First-principles data

r²SCAN predicts that BaLaCdTaO6 in Cm has a valence-band separation Ev1 − Ev2 of 0.07 eV.